amorphous Sb33Ga15Te44Se8 by r2SCAN with HSE06's shift (remark: a learned potential made the glass) -> real part of the refractive index at 1550 nm 4.408
Se-Ag-Sb-Si glass (24 at.% Ag, 13 at.% Sb and 10 at.% Si, balance Se) by r2SCAN with HSE06's shift (remark: a learned potential made the glass) -> real part of the refractive index at 1550 nm 3.056